With HSEsol, we obtain for SnGeS4 [I-4, #82] (remark: doubtful: it includes the strain energy of another functional's geometry) a mixing enthalpy with respect to I-42d GeS2 and I-42d SnS2 of -4.376 meV/atom.